Simulation summary

Crystal & Symmetry & System & Theory & Remark & Result \\
\hline
Cd5S2Se2Te & P1 & Cm order with 47% unlike pairs & HSE & - & DOS within ~0.4 eV of E$_{F}$ 0.056 states/eV per atom \\
Ni$_{7}$CoSi$_{2}$Ge$_{2}$ & Pm & +2% biaxial strain in the (010) plane & vdW-DF2 & - & DOS within ~0.4 eV of E$_{F}$ 0.438 states/eV per atom \\
Sr3CaAu6Ag2 & F222 & at 1 GPa & r²SCAN & - & DOS within ~0.4 eV of E$_{F}$ 0.336 states/eV per atom \\
Ni$_{3}$Pd$_{3}$GeSi$_{5}$ & P4mm & -3.6% uniaxial strain along [110], other dimensions held & HSE12s & - & DOS within ~0.4 eV of E$_{F}$ 0.222 states/eV per atom; strain energy E$_{s}$ 17.58 meV per atom; uniaxial stress (tension positive) -12.66 GPa \\
PdPtBi$_2$O$_8$ & P2/m, no. 10 & using the NiPtBi$_2$O$_8$ cell parameters & GGA-PBEsol & doubtful: the average over energy may be far from the value at the Fermi level itself, and can even change the other way & DOS within ~0.4 eV of E$_{F}$ 0.365 states/eV per atom \\
Ni$_{4}$PdPt$_{2}$ & C2/m & spins ferromagnetic & BEEF-vdW & - & DOS within ~0.4 eV of E$_{F}$ 1.409 states/eV per atom; electron spin polarization in an energy window around E$_{F}$ -53.98 %; highest spin moment of any atom 0.736 Bohr magnetons \\
AlTaK$_{2}$O$_{6}$ & P4/mmm & P4/mmm order with 67% unlike pairs & HSE & - & DOS within ~0.4 eV of E$_{F}$ 0.448 states/eV per atom \\
Y5HfN6 & C2/m & at 10 GPa & r²SCAN & - & DOS within ~0.4 eV of E$_{F}$ 0.115 states/eV per atom \\
CaWO3 & P21/c & - & SCAN+rVV10 & - & DOS within ~0.4 eV of E$_{F}$ 0.261 states/eV per atom \\
LaGa3 & I4/mmm & on the lattice of YGa3 & PBEsol+SOC & - & DOS within ~0.4 eV of E$_{F}$ 0.615 states/eV per atom \\
AuCdTi$_{4}$ & Pmmn & - & GAM & - & DOS within ~0.4 eV of E$_{F}$ 0.951 states/eV per atom \\
Nb$_{5}$MgO$_{12}$ & C2 & - & HSE & - & DOS within ~0.4 eV of E$_{F}$ 0.176 states/eV per atom \\
Ba3Mn2S6 & I4/mmm & spins alternating (100) planes & r²SCAN & - & DOS within ~0.4 eV of E$_{F}$ 0.317 states/eV per atom; highest spin moment of any atom 3.752 Bohr magnetons \\
Zn$_{2}$CuRu & Fm$\bar{3}$m & - & r²SCAN & - & DOS within ~0.4 eV of E$_{F}$ 0.425 states/eV per atom \\
LiNbIrAl & P-42m & -1.6% biaxial strain in the (100) plane & GGA-PBEsol & - & DOS within ~0.4 eV of E$_{F}$ 0.249 states/eV per atom; strain energy E$_{s}$ 5.426 meV per atom; mean in-plane stress σ$_{∥}$ (positive = tensile) -3.773 GPa \\
TaSn2Pt2Se10 & P-3m1 & - & LDA & - & DOS within ~0.4 eV of E$_{F}$ 0.238 states/eV per atom \\